formula, case, theory, remark, result
F interstitial in amorphous In-Ga-Zn-O (In:Ga:Zn = 4:1:1), "net charge -1, twofold-coordinated fluoride, Zn–F = 2.05 Å, In–F = 2.19 Å", r2SCAN meta-GGA, a learned potential made the glass, "highest harmonic wavenumber of the defect's atoms, with the host held 338 cm-1; Bader charge of that F -0.80 e"
interstitial chlorine in amorphous indium zinc oxide (In:Zn = 1:3), "charge -1, as a chloride ion, with Cl bonded to Zn at 2.37 Å, Zn at 2.56 Å, Zn at 2.73 Å, Zn at 2.74 Å, Zn at 2.79 Å, Zn at 2.84 Å", r2SCAN meta-GGA, a learned potential made the glass, "highest harmonic wavenumber of the defect's atoms, with the host held 253 cm-1; Bader charge of that Cl -0.69 e"
interstitial O in amorphous In2O3, "charge -2, as an oxide ion, with O bonded to In at 2.13 Å, In at 2.19 Å, In at 2.21 Å", r2SCAN meta-GGA, a learned potential made the glass, "highest harmonic wavenumber of the defect's atoms, with the host held 469 cm-1; Bader charge of that O -1.25 e"
"interstitial F in loosely packed, low-density amorphous InGaZnO₄ (5.53 g/cm³)", "net charge -1, twofold-coordinated fluoride, Zn–F = 2.01 Å, In–F = 2.06 Å", r2SCAN meta-GGA, a learned potential made the glass, "highest harmonic wavenumber of the defect's atoms, with the host held 413 cm-1; Bader charge of that F -0.76 e"
interstitial O in amorphous In-Ga-Zn oxide (In:Ga:Zn = 1:2:1), "charge -2, as an oxide ion, with O bonded to Ga at 1.93 Å, Zn at 1.96 Å, Ga at 2.01 Å, Zn at 2.13 Å", r2SCAN meta-GGA, a learned potential made the glass, "highest harmonic wavenumber of the defect's atoms, with the host held 549 cm-1; Bader charge of that O -1.33 e"
N dopant at the O site of amorphous Ga-Zn-O with cation ratio Ga:Zn = 5:1, "charge -1, as a nitride ion, with N bonded to Ga at 1.80 Å, Ga at 1.83 Å, Ga at 1.87 Å", r2SCAN meta-GGA, a learned potential made the glass, "highest harmonic wavenumber of the defect's atoms, with the host held 809 cm-1; Bader charge of that N -1.64 e"
interstitial oxygen in amorphous gallium zinc oxide (Ga:Zn = 1:1), "charge -2, as an oxide ion, with O bonded to Ga at 1.81 Å, Zn at 1.93 Å, Zn at 1.94 Å", r2SCAN meta-GGA, a learned potential made the glass, "highest harmonic wavenumber of the defect's atoms, with the host held 680 cm-1; Bader charge of that O -1.31 e"
interstitial oxygen in amorphous indium zinc oxide (In:Zn = 1:1), "charge -2, as an oxide ion, with O bonded to Zn at 1.89 Å, Zn at 1.93 Å, In at 2.03 Å", r2SCAN meta-GGA, a learned potential made the glass; in a larger cell the conduction band may take its electrons, "highest harmonic wavenumber of the defect's atoms, with the host held 653 cm-1; Bader charge of that O -1.30 e"
F dopant at the O site of amorphous In-Ga-O with cation ratio In:Ga = 1:1, "charge -1, as a fluoride ion, with two electrons trapped near it, with F bonded to Ga at 1.85 Å, In at 2.26 Å", r2SCAN meta-GGA, a learned potential made the glass; in a larger cell the conduction band may take its electrons, "highest harmonic wavenumber of the defect's atoms, with the host held 478 cm-1; Bader charge of that F -0.80 e"
N on O's site in amorphous Ga-Zn oxide (Ga:Zn = 2:1), "charge -1, as a nitride ion, with N bonded to Ga at 1.81 Å, Ga at 1.82 Å, Zn at 1.88 Å", r2SCAN meta-GGA, a learned potential made the glass, "highest harmonic wavenumber of the defect's atoms, with the host held 902 cm-1; Bader charge of that N -1.60 e"
single F-for-O substitution in an amorphous oxide with cation composition In:Ga:Zn = 1:1:2, "charge -1, as a fluoride ion, with two electrons trapped near it, with F bonded to Zn at 2.09 Å, Zn at 2.09 Å, In at 2.38 Å", r2SCAN meta-GGA, a learned potential made the glass; in a larger cell the conduction band may take its electrons, "highest harmonic wavenumber of the defect's atoms, with the host held 324 cm-1; Bader charge of that F -0.82 e"
O_i in amorphous Ga₂O₃, "charge -2, as an oxide ion, with O bonded to Ga at 1.86 Å, Ga at 1.88 Å, Ga at 2.01 Å", r2SCAN meta-GGA, a learned potential made the glass, "highest harmonic wavenumber of the defect's atoms, with the host held 703 cm-1; Bader charge of that O -1.33 e"
F interstitial in amorphous In-Ga-Zn-O (In:Ga:Zn = 3:1:1), "charge -1, as a fluoride ion, with F bonded to In at 2.20 Å, In at 2.23 Å, Zn at 2.25 Å", r2SCAN meta-GGA, a learned potential made the glass, "highest harmonic wavenumber of the defect's atoms, with the host held 356 cm-1; Bader charge of that F -0.81 e"
single N-for-O substitution in an amorphous oxide with cation composition In:Ga:Zn = 2:3:1, "charge -1, as a nitride ion, with N bonded to Ga at 1.90 Å, Ga at 1.90 Å, Zn at 2.05 Å, In at 2.10 Å", r2SCAN meta-GGA, a learned potential made the glass, "highest harmonic wavenumber of the defect's atoms, with the host held 687 cm-1; Bader charge of that N -1.56 e"
interstitial fluorine in amorphous indium gallium oxide (In:Ga = 1:5), "net charge -1, twofold-coordinated fluoride, Ga–F = 2.00 Å, In–F = 2.22 Å", r2SCAN meta-GGA, a learned potential made the glass, "highest harmonic wavenumber of the defect's atoms, with the host held 394 cm-1; Bader charge of that F -0.80 e"
single Cl-for-O substitution in an amorphous oxide with cation composition In:Ga:Zn = 3:2:1, "charge +1, as a chloride ion, with Cl bonded to Zn at 2.25 Å, Ga at 2.25 Å, In at 2.62 Å", r2SCAN meta-GGA, a learned potential made the glass, "highest harmonic wavenumber of the defect's atoms, with the host held 317 cm-1; Bader charge of that Cl -0.60 e"